Computed values

Formula	Symmetry	Case	Functional	Remark	Result
BaSr2RuSb2O6	P3m1	biaxially strained by +2% in the (0001) plane	LAK	-	density of states within about 0.4 eV of the Fermi level 0.295 states/eV per atom
SrCaIrAuIn4	P1	biaxially strained by +2% in the (001) plane	HSE12	-	density of states within about 0.4 eV of the Fermi level 0.367 states/eV per atom
pyrochlore Y2V2O7	-	under 6 GPa	r²SCAN	doubtful	density of states within about 0.4 eV of the Fermi level 0.245 states/eV per atom
Fe5B2Si	I4/mcm	-	BEEF-vdW	-	density of states within about 0.4 eV of the Fermi level 0.846 states/eV per atom; spin polarisation near the Fermi level -42.07 %; largest spin moment on one atom 2.046 μB
TiRu4Al3	Cmcm	-	BEEF-vdW	doubtful: the average over energy may be far from the value at the Fermi level itself, and can even change the other way	density of states within about 0.4 eV of the Fermi level 0.685 states/eV per atom
HfZrV2Se8	P2/m	at 1 GPa	r²SCAN+D3(BJ)	-	density of states within about 0.4 eV of the Fermi level 0.385 states/eV per atom; spin polarisation near the Fermi level 66.22 %; largest spin moment on one atom 1.458 μB
MnFe11Ir4	Pm-3m	+1.6% biaxial strain in the (001) plane	PBEsol	-	density of states within about 0.4 eV of the Fermi level 0.993 states/eV per atom; spin polarisation near the Fermi level 8.50 %; largest spin moment on one atom 2.602 μB; energy relative to the unstrained cell 5.072 meV/atom; mean in-plane stress, positive in tension 4.270 GPa
C10H4Bi2S2	P2_1/c	-	r²SCAN+D4	-	density of states within about 0.4 eV of the Fermi level 0.093 states/eV per atom
W3GaC2	P6_3/mmc	under 16 GPa	AM05	-	density of states within about 0.4 eV of the Fermi level 0.574 states/eV per atom
C4N5Se3	P-1	using the C4N5S3 cell parameters	HSE06+D3(BJ)	-	density of states within about 0.4 eV of the Fermi level 0.146 states/eV per atom
In6AlP3As4	R3m	-	PBEsol	-	density of states within about 0.4 eV of the Fermi level 0.438 states/eV per atom
HfTaW6S12Se4	Imm2	-	rVV10	-	density of states within about 0.4 eV of the Fermi level 0.202 states/eV per atom
Fe3Ir13	Amm2	-	r²SCAN	-	density of states within about 0.4 eV of the Fermi level 0.884 states/eV per atom; spin polarisation near the Fermi level 0.88 %; shear modulus (Hill average) 181.1 GPa; Young's modulus (Hill average) 456.8 GPa; largest spin moment on one atom 3.252 μB; Poisson's ratio (Hill average) 0.262
Fe2Ru5Si	Pbam	-	r²SCAN	not the ground state	density of states within about 0.4 eV of the Fermi level 0.831 states/eV per atom; spin polarisation near the Fermi level 38.01 %; shear modulus (Hill average) 125.6 GPa; Young's modulus (Hill average) 325.5 GPa; largest spin moment on one atom 2.937 μB; Poisson's ratio (Hill average) 0.295
Ti3W2Rh	I4/mmm	I4/mmm chemical order, 56% hetero-pairs	LDA	-	density of states within about 0.4 eV of the Fermi level 0.891 states/eV per atom
CrAu2	I4/mmm	-	PBEsol	-	density of states within about 0.4 eV of the Fermi level 0.686 states/eV per atom; largest spin moment on one atom 3.343 μB; magnetocrystalline anisotropy per volume (positive for an easy axis) 0.917 MJ/m³; orbital moment of the most magnetic element -0.043 μB
Ni8In	I4/mmm	no spin	MS-B86bl	-	density of states within about 0.4 eV of the Fermi level 1.829 states/eV per atom
Nb5Si3	I4/mcm	-3.6% biaxial strain in the (110) plane, other dimensions held	PBEsol	-	density of states within about 0.4 eV of the Fermi level 0.410 states/eV per atom; energy relative to the unstrained cell 69.01 meV/atom; mean in-plane stress, positive in tension -21.11 GPa
La3Pd4Cu4	Immm	[100] axis strained uniaxially by +1%	PBEsol	-	density of states within about 0.4 eV of the Fermi level 0.454 states/eV per atom; energy relative to the unstrained cell 0.505 meV/atom; uniaxial stress, positive in tension 0.904 GPa
HoPo	I4/mmm	-	MS-PBEl	-	density of states within about 0.4 eV of the Fermi level 0.985 states/eV per atom; largest spin moment on one atom 3.351 μB
Ta5Fe	Cmmm	spins alternating (001) planes	PBEsol	-	density of states within about 0.4 eV of the Fermi level 0.947 states/eV per atom; largest spin moment on one atom 0.000 μB; energy relative to the ferromagnetic start -2.50 meV per Fe atom
Mn2FePtNi8	Cm	+0.8% biaxial strain in the (100) plane	PBEsol	-	density of states within about 0.4 eV of the Fermi level 0.908 states/eV per atom; spin polarisation near the Fermi level -6.43 %; largest spin moment on one atom 3.259 μB; energy relative to the unstrained cell 1.771 meV/atom; mean in-plane stress, positive in tension 3.153 GPa
Zr2NbPtS8	Imm2	-	rVV10	-	density of states within about 0.4 eV of the Fermi level 0.418 states/eV per atom
Ni2PdAuSn2	P4/nmm	-	r²SCAN	-	density of states within about 0.4 eV of the Fermi level 0.555 states/eV per atom
Al6PSb5	Pmmm	-	LAK	-	density of states within about 0.4 eV of the Fermi level 0.443 states/eV per atom
Nb2WReS8	Pmm2	Pmm2 chemical order, 0% hetero-pairs	r²SCAN	-	density of states within about 0.4 eV of the Fermi level 0.448 states/eV per atom
YRu4Pb6	I-42m	-	MS-B86bl	-	density of states within about 0.4 eV of the Fermi level 0.700 states/eV per atom
La4Sn3	R-3	using the La4Zn3 cell parameters	PBEsol	-	density of states within about 0.4 eV of the Fermi level 0.768 states/eV per atom; shear modulus (Hill average) 30.90 GPa; Young's modulus (Hill average) 83.42 GPa; elastic constant C11 156.0 GPa; elastic constant C12 73.59 GPa; elastic constant C13 57.32 GPa
Mn3Co2Ni7	Pmmm	under 4 GPa	r²SCAN	-	density of states within about 0.4 eV of the Fermi level 0.721 states/eV per atom; spin polarisation near the Fermi level -32.01 %; largest spin moment on one atom 3.448 μB
AgAu5Sn4Sb4	P-1	-	SOGGA	-	density of states within about 0.4 eV of the Fermi level 0.389 states/eV per atom
CaTa7O9	P4/mmm	-	LDA	-	density of states within about 0.4 eV of the Fermi level 0.235 states/eV per atom
Ta6TiV3Ag2	I4mm	using the Zr6TiV3Ag2 cell parameters	PBEsol	-	density of states within about 0.4 eV of the Fermi level 1.272 states/eV per atom